Computed values

Within r2SCAN, monoclinic K<sub>2</sub>AuTeO<sub>6</sub> in C2/m is found to have an unsigned on-site spin magnetic moment (O, w/ SOC) of 0.13 μ_B and a total m<sub>s</sub> (with SOC) of 0.97 μB per formula unit. Within r2SCAN, rhombohedral Sc<sub>4</sub>RhCu<sub>2</sub>In in R-3m is found to have an electric field gradient (EFG) V<sub>zz</sub> at indium nuclei of -4.32 ×10²¹ V/m², an In quadrupolar asymmetry parameter η<sub>Q</sub> of 0.00, a magnitude of C<sub>Q</sub>(In) of 80.6 MHz and an In NQR frequency ν<sub>NQR</sub> (highest line) of 13.4 MHz.